DFT results

Task: estimate the HSE06 result for a Mn_Mg center in geikielite (magnesium metatitanate) (space group R3̄, rhombohedral) (1/8 substitution).
Answer: computed largest E_g near the Fermi energy 3.366 eV, computed E_gap (HOMO-LUMO) 3.366 eV, net magnetic moment of the simulation cell (spin only) 5 μB and maximum spin magnetic moment on a single atom 4.304 μB
Measurements on undoped MgTiO3 (geikielite, R-3) find a band gap of 3.7 eV.